First-principles data

As4O5 (P21/m, #11) / rVV10 / mean distance from the O site to its 2 nearest neighbours 1.857 Å